crystal; case; theory; remark; result
surface reaction MoCl5* + SiCl3* → MoCl4* + SiCl4* on an Mo/Si-terminated (110) slab of tetragonal MoSi2; -; rev-vdW-DF2; -; "Mo-Cl separation at the saddle point for the dissociating bond 3.63 Å; Cl-Si bond length in the transition state (forming bond) 2.86 Å; imaginary frequency of the transition state (magnitude, rigid slab) 71 cm⁻¹; Bader charge on the adsorbate in the transition state (net) -1.78 e; E_ZPE(TS) − E_ZPE(IS) -0.01 eV"
MoO2Cl2* → MoO2Cl* + Cl* on Mo(321) precovered with 7.2 Cl/nm²; surface cell area 1.11 nm²; rev-vdW-DF2; "the layer rearranges into a higher form than its reference, and a lower one may exist; the saddle is mainly another motion than the bond's breaking"; "Mo-Cl separation at the saddle point for the dissociating bond 3.67 Å; imaginary frequency of the transition state (magnitude, rigid slab) 13 cm⁻¹; Bader charge on the adsorbate in the transition state (net) -2.20 e; E_ZPE(TS) − E_ZPE(IS) -0.01 eV"